First-principles data

The band of the skeletal bend at N bonded to two C and Hf (mixed with the Hf-N stretch of N bonded to two C and Hf; rock of CH3 bonded to N; one mode per cell) at the reacting site after the step O-H* + HfCp(NMe2)3 → O-Hf(C5H5)(NMe2)2* + HNMe2 on OH-terminated α-cristobalite SiO2(101) with 4.9 single Si-OH groups per nm² (supercell cross-section 1.6 nm²) was studied in DFT (PBEsol) (remark: not checked against measurements; the product may have lower forms; rough, from few k-points), where its infrared intensity (per cell, summed over both in-plane directions) equals 12 km/mol.
The reaction PH3(g) → PH2* + H* (dissociative adsorption; PH2 goes to the Si atom and H to the P atom) at the two atoms of one dimer (bare Si and bare P) on clean Si(001) 2×1 (periodic surface cell, 2.36 nm²) was studied in transition-state theory on rev-vdW-DF2//r2SCAN+rVV10 (remark: r2SCAN+rVV10 missed its lab check on barriers; a lower path may exist), where its log10 of the rate of crossing the barrier in s⁻¹ (from the gas at 1 Torr, per free site, 400 °C) equals 2.8, its log10 of the rate of crossing the barrier in s⁻¹ (from the gas at 1 Torr, per free site, 600 °C) equals 2.7, its log10 of the rate of crossing the barrier in s⁻¹ (from the gas at 1 Torr, per free site, 800 °C) equals 2.8 and its log10 of the rate of crossing the barrier in s⁻¹ (from the gas at 1 Torr, per free site, 1000 °C) equals 2.8.
Within rev-vdW-DF2 on r2SCAN+rVV10 geometries, single K atom on freestanding 1T-HfS2 monolayer with two S vacancies at nearest sites on opposite faces (remark: not checked against measurements) is found to have a barrier to pass through the sheet from where it lands of 2.68 eV.
A surface Ir atom (bonded to 9 Ir, and to Al of the adsorbate; level with the adsorbate-free surface's top heavy atom; one of 2 alike) beside reacted AlHMe2 (split into CH3Al (on Ir), H (on Ir) and CH3 (on Ir)) on bare Ir(111) (coverage 0.98 per nm²) was studied in r2SCAN+rVV10 (remark: other products may be lower), where its shortest bond length Ir-Ir equals 2.65 Å, its longest bond length Ir-Ir equals 2.82 Å and its bond length Ir-Al (to the adsorbate) equals 2.48 Å.